First-principles data

Formula & System & Theory & Remark & NQCC C_Q for ¹⁷O [MHz] \\
\hline
underdense amorphous InGaZnO4 of density 5.24 g/cm³ & O atom (bonded to 3 In and 1 Zn; to 2 In and 1 Zn without the defect; 3.87 Å from the defect) at interstitial H (charge -1; as a hydroxyl; nearest metals In at 2.5 Å, In at 2.7 Å, Zn at 2.8 Å, In at 2.8 Å and In at 3.1 Å) & HSE06 on r2SCAN geometries & such values missed their lab check; a learned potential made the glass; metals trap two of the electrons, and in HSE06 such forms are almost never as stable as charge +1; includes a lasting rearrangement of the glass & -2.08 \\